{"compound": "TaV", "space_group": "Cmmm", "system": "3 + 3 superlattice", "method": "DFT-PBE", "mean distance from Ta to its 8 nearest neighbours [Å]": 2.825}